DFT results

When an Al5Ni(110) slab in P4/mmm (5.9-Å-thick slab) is calculated with DFT-r2SCAN, the mean distance to the nearest neighbour is 2.630 Å, the distance between the film's outermost nuclei is 4.112 Å and the shortest distance between two atoms is 2.374 Å.
We ran DFT-r2SCAN on a substitutional Br impurity at the S site (next to 2 Sn and 1 Zr) in a sheet of SnZrS2Te2 (1 out of 12) and found that its calculated gap between filled and empty levels is 0.000 eV.
When Rh3W in P6_3/mmc is calculated with MS-B86bl, the density of states within about 0.4 eV of the Fermi level is 0.681 states/eV per atom.
We ran MGGAC on a neutral S vacancy (site 7 of 8) in Mo2TiWS8 in P3m1 (supercell of 36 atoms) and found that its density of states within about 0.4 eV of the Fermi level is 0.180 states/eV per atom.
We ran DFT-PBEsol on Ga4V2Sc in I4/mmm and found that its volume is 15.0 Å³/atom.
When the (111) surface of Cs2BiF6 in Fm-3m (5.4 Å film) is calculated with DFT-HSE06 (remark: doubtful: it includes the strain energy of another functional's geometry), the surface energy is 0.05 J/m2.
We ran PET-MAD-S 1.6 (machine-learned potential) on Zr4Sb2AsP in P-3m1 and found that its elastic constant C44 is 103.5 GPa, its Poisson's ratio (Hill average) is 0.274, its longitudinal speed of sound in a polycrystal is 5.226 km/s, its transverse speed of sound in a polycrystal is 2.915 km/s and its elastic Debye temperature is 345.4 K.
We ran DFT-r2SCAN on a (001)-oriented film of Ni3La3Ge2 (~8 Å thick, indexed on the ordered crystal's axes, outermost La replaced by Y) and found that its density of states within about 0.2 eV of the Fermi level is 1.081 states/eV per atom.
We ran DFT-HSE06 on InAl5Sb6 in P3m1 and found that its calculated widest gap near the Fermi level is 1.462 eV and its calculated gap between filled and empty levels is 1.462 eV.
When a SnGe3(11-20) slab in R3m (film thickness: 8.3 Å, termination: H) is calculated with DFT-PBEsol, the electron affinity is 3.72 eV.
We ran DFT-r2SCAN on a LuKO2(11-20) slab in R-3m (5.0-Å-thick slab) and found that its electron affinity is 1.49 eV.
We ran DFT-r2SCAN on Te substituting for As (site 1 of 2) in In2Ga2PAs3 in C2 (1 in 12) (remark: doubtful) and found that its substitution energy is 0.86 eV.
When the (110) surface of MnAgAl2 in P4/mmm (3.9 Å film) is calculated with DFT (LDA) (remark: doubtful: it includes the strain energy of another functional's geometry), the surface energy is 1.86 J/m2.
When the (110) surface of La8Ag2Al in C2/m (9.8 Å film) is calculated with DFT-PBEsol, the work function is 2.82 eV.
We ran mBJ on AuZnRbTe2 in Cmme and found that its electron effective mass is 0.51 m_e.
We ran DFT-PBEsol on Cu2USr2S5 in C2/m and found that its volume is 20.6 Å³/atom.
We ran rMS-RPBEl on a substitutional S impurity at the Se site in Sn3SeTe2 in P-3m1 (1 out of 4) (remark: doubtful: it includes the strain energy of another functional's geometry) and found that its substitution energy is 0.16 eV.
When a substitutional Zn impurity at the Cu site in Al3Cu2La3 in P2_1/m (1 out of 8) is calculated with DFT-PBEsol, the density of states within about 0.4 eV of the Fermi level is 0.755 states/eV per atom.
When Ni4TiZrHfAs4 in Pm is calculated with DFT-HSE06, the calculated band gap is 0.00 eV.
We ran WC on a substitutional As impurity at the Si site (site 2 of 4) in Mo3Ti4HfSi8 in Pmm2 (1 out of 16) (remark: doubtful: it includes the strain energy of another functional's geometry) and found that its substitution energy is 0.36 eV.
When a (10-10) film of AlSiO3 (about 8 Å thick (on the ordered crystal's own axes), with Se for the outermost O) is calculated with rVV10, the ionization potential is 4.94 eV.
We ran HISS on a neutral O vacancy (site 2 of 4) in BiNiLaBaO6 in Cm (supercell of 30 atoms) (remark: doubtful) and found that its calculated widest gap near the Fermi level is 1.206 eV.
We ran DFT-HSE06 on ZnMgBe2Ge4N8 in Pm and found that its electron effective mass is 0.26 m_e.
We ran r2SCAN+rVV10 on AlV3Nb2 in P6_3/mmc and found that its calculated band gap is 0.00 eV.